Calculated properties

Q: What does HSE06 hybrid DFT give for MgPbGeSnSe₄ (space group Imma) (remark: doubtful: it includes the strain energy of another functional's geometry)?
A: The ΔH_mix relative to MgPb₂SnSe₄ (Cmmm) and MgGe₂SnSe₄ (Cmmm) is 22.68 meV atom⁻¹.